With r2SCAN, we obtain for CoPdAu2In in P3m1 a cell length a of 4.309 Å, a cell length c of 5.672 Å, a ρ_calc of 12.27 g cm⁻³, a nearest-neighbor distance averaged over all atoms of 2.677 Å, a minimum first-shell coordination distance d_min of Au of 2.586 Å and a longest center-to-vertex distance in the Au coordination polyhedron of 2.928 Å.

Calculations on Y2ScAlN4 in C2/m, No. 12 with HSE06 yield a theoretical minimum direct band gap of 2.367 eV.

Calculations on PbZnSbF in P4/nmm with LDA yield a DOS near E_F (about ±0.2 eV) of 0.180 states/eV per atom.

With LDA, we obtain for C4N5Se3 in P-1, No. 2 ((001) in-plane biaxial strain of +2%, no out-of-plane cell relaxation) (remark: doubtful: the average over energy may be far from the value at the Fermi level itself, and can even change the other way) a DOS near E_F (about ±0.4 eV) of 0.199 states/eV per atom.

Calculations on La3YAu4Sn4 in C2/m, No. 12 with BEEF-vdW yield an average volume per atom of 26.7 Å3/atom.

With PBEsol, we obtain for Fe2Ni5Pd5 in Pmmm, No. 47 (Pmmm-ordered, unlike-pair fraction 67%) an average volume per atom of 12.4 Å3/atom.

With TASK, we obtain for Cs2CdAsH in P2_1/m, No. 11 a strong optical absorption onset E_onset at 10 μm⁻¹ of 2.898 eV, a reflectivity at 589 nm of 15.34 %, a n(589 nm) of 2.288, an imaginary refractive index (589 nm) of 0.000, a n(193 nm) of 1.419 and an imaginary refractive index (193 nm) of 1.026.

Calculations on TiVN2 in C2/m, No. 12 (uniaxial strain ε = +1.5% along [001]) with CHGNet 0.3.0 (machine-learned potential) yield a strain energy per atom of 0.789 meV per atom and an axial stress under uniaxial loading (tensile positive) of 1.841 GPa.

Calculations on SrY4Se5 in R-3m, No. 166 with PET-OMAD-S (machine-learned potential) yield an average volume per atom of 24.1 Å3/atom.

Calculations on CaBi2SiO6 in R3, No. 146 with r2SCAN yield a ρ_calc of 7.575 g cm⁻³, a nearest-neighbor distance averaged over all atoms of 1.960 Å, a cell length a of 5.624 Å, a cell length c of 13.97 Å and a mean distance d_avg of the 6 nearest atoms from the Si site of 1.817 Å.

With HSE06, we obtain for Nb3Ru4Ti in I4/mmm, No. 139 (remark: doubtful: it includes the strain energy of another functional's geometry) an E_form of -0.51 eV per atom.

With PET-MAD-S 1.6+D3(BJ) (machine-learned potential), we obtain for CdHg3Se4 in R3m a C44 of 10.38 GPa, a Poisson's ratio from the Hill-averaged bulk and shear moduli of 0.385, an isotropic aggregate V_P of 2.979 km/s, a polycrystalline transverse sound velocity of 1.289 km/s and a Debye temperature from elastic wave velocities of 141.1 K.

With Stillinger-Weber (force field), we obtain for Hg4ZnSe2Te3 in R3m a C44 of 15.76 GPa, a Poisson's ratio from the Hill-averaged bulk and shear moduli of 0.345, an isotropic aggregate V_P of 3.003 km/s, a polycrystalline transverse sound velocity of 1.460 km/s and a Debye temperature from elastic wave velocities of 157.0 K.

With HSE06, we obtain for Y4Hf3Zr3O18 in Cm, No. 8 a theoretical minimum direct band gap of 4.518 eV and a hole conductivity effective mass (directional harmonic mean) of 1.310 m_0.

With HSE06, we obtain for In2AlP3 in C2/m (+2.25% biaxial strain in the (001) plane) a theoretical bandgap of 0.00 eV.

With HSE06, we obtain for YSc4AlN6 in P3m1, No. 156 a theoretical minimum direct band gap of 2.202 eV, an isotropic shear modulus μ (Hill approximation) of 147.9 GPa, a polycrystalline Young's modulus (Hill) of 360.4 GPa, a C11 of 418.7 GPa, a C12 of 123.8 GPa and a C13 of 92.51 GPa.

Calculations on AlSeCl in Pmmn, No. 59 (under 1.5 GPa pressure) with HSE06+D3 yield a cell length a of 3.447 Å, a b of 5.103 Å, a cell length c of 7.079 Å, a ρ_calc of 3.771 g cm⁻³, a nearest-neighbor distance averaged over all atoms of 2.387 Å and a minimum first-shell coordination distance d_min of Cl of 2.345 Å. When AlSeCl (monoclinic, P21/m) at ambient pressure is measured, the density is 2.43 g/cm³.

With HSE06, we obtain for SnMg7S6Se2 in P3m1 an E_form of -1.31 eV per atom.

With Stillinger-Weber (force field), we obtain for Hg5CdS3Se3 in P3m1, No. 156 an isotropic shear modulus μ (Hill approximation) of 23.31 GPa, a polycrystalline Young's modulus (Hill) of 61.85 GPa, a C11 of 92.98 GPa, a C12 of 45.42 GPa, a C13 of 40.52 GPa and a C33 of 95.93 GPa.

Calculations on C7H9NO6S in P-1, No. 2 (under 0.5 GPa pressure) with HSE06+D3(BJ) yield a theoretical bandgap of 4.23 eV.

Calculations on Fe6Si in R-3m (at 2.5 GPa) with PBEsol+DMFT yield a largest long-lived d-shell local moment in the paramagnetic state of 2.027 μB and a largest instantaneous d-shell magnetic moment of 2.429 μB.

Calculations on Au2GaPb2 in Cmc2_1, No. 36 with r²SCAN+SOC yield a DOS near E_F (about ±0.2 eV) of 0.279 states/eV per atom.

With BEEF-vdW, we obtain for U2Co3Si in P6_3/mmc, No. 194 ((0001)-plane biaxial strain: +3.6%) a theoretical bandgap of 0.00 eV.

With HSE06, we obtain for Mn6AlGe in P-6m2, No. 187 (remark: not the ground state) an E_form of 0.00 eV per atom.

With rev-vdW-DF2, we obtain for LiYI4 in P-1, No. 2 an electron band mass of 1.11 m_0.

Calculations on C5H4N2O3Te2 in P-1, No. 2 with TASK yield a theoretical minimum direct band gap of 2.553 eV.

Calculations on HfNb6C2N5 in Imm2, No. 44 (under 4 GPa pressure) with r2SCAN yield a cell length a of 3.139 Å, a b of 4.405 Å, a cell length c of 22.11 Å, a ρ_calc of 9.017 g cm⁻³, a nearest-neighbor distance averaged over all atoms of 2.190 Å and a minimum first-shell coordination distance d_min of C of 2.178 Å.

Calculations on La3Li2Sn2 in Immm, No. 71 with PBEsol yield a DOS near E_F (about ±0.2 eV) of 1.045 states/eV per atom.

With rMS-RPBEl, we obtain for Ti3AuIn2 in P4/mmm, No. 123 ((001)-plane biaxial strain: -1.5%) an average volume per atom of 18.0 Å3/atom.

With N12, we obtain for Ta2V4FeIr in Pm (remark: doubtful: it includes the strain energy of another functional's geometry) an E_form of -0.25 eV per atom.

With PET-OMAD-S (machine-learned potential), we obtain for TaV3Pd4 in Amm2, No. 38 (remark: doubtful) an E − E(I4mm ordering) of -17.09 meV per atom.

With SevenNet-l3i5 (machine-learned potential), we obtain for Co3RuNi4Si4 in Cc (remark: doubtful: it relaxed to a cell whose proportions differ from the given one's by over 8%) an average volume per atom of 11.4 Å3/atom.